Calculated properties

| Formula | Symmetry | Theory | Remark | Relative energy E_rel (reference: P3m1 structure) [meV per atom] |
|---|---|---|---|---|
| 3C-SiC | #216 | DFT-PBE | doubtful: it includes the strain energy of another functional's geometry | 0.60 |